crystal, space group, system, theory, remark, result
Nb8Sn, I4/mmm, "(110) surface, 13.9 Å film", HSE12, doubtful: it includes the strain energy of another functional's geometry, surface energy per unit area 2.80 J m⁻²
SrMgLaIn, F-43m, "neutral La vacancy, 32-atom cell", PBEsol, -, N(E) within ~0.4 eV of E_F 0.718 states/eV per atom
YbPdCu₄, F-43m, "platinum on the copper site, 1 in 16", r²SCAN, -, lattice parameter a 7.022 Å; average distance from the impurity site to the 6 nearest atoms 2.544 Å; relative change in volume per atom 1.413 %
BaIrNiAs2, I-4m2, "(100) surface, 4.0 Å film", HSE06, -, workfunction 4.41 eV
AgSn₅, Cmmm, -, PBEsol, doubtful: it relaxed to a cell whose proportions differ from the given one's by over 8%, ΔH_f 0.03 eV atom⁻¹
BiGaO₃, Pmc2₁, "(010) facet, 11.8 Å film", PBEsol, -, electron affinity χ 3.78 eV
MgIrLiZn, F222, -, PBEsol, -, N(E) within ~0.4 eV of E_F 0.319 states/eV per atom
LaHfNbN3, P21/m, "(100) surface, 16.7 Å film", PBEsol, -, N(E) within ~0.2 eV of E_F 0.385 states/eV per atom
Mn₆Co₅Ga, Cmmm, "(010) facet, 18.1 Å film", HSE06, -, calculated band-gap energy 0.00 eV
Rb₂SrSnTe₄, I-42m, "(001) facet, 11.9 Å film", rev-vdW-DF2, -, valence band maximum below the vacuum level 5.02 eV
Sr₂HfSnO₆, I4/m, -, SevenNet-0 (machine-learned potential), -, ΔH_f -2.85 eV atom⁻¹
Y₂Pd₂Cu₃, C2/m, "(110) facet, 7.7 Å film", r²SCAN, -, surface energy per unit area 1.52 J m⁻²
Pd₁₃Al₉, P-3m1, "gold on the palladium site (site 1 of 4), 1 in 26", LDA, -, N(E) within ~0.4 eV of E_F 0.308 states/eV per atom
SrMg₄, I4/m, -, vdW-DF3-opt2, doubtful: it includes the strain energy of another functional's geometry, ΔH_f -0.02 eV atom⁻¹
Co₂Ag₃Cu₃, R-3m, -, PBEsol, -, ΔH_f 0.26 eV atom⁻¹
ReCoSi, P-62m, -, PBEsol, -, ΔH_f -0.39 eV atom⁻¹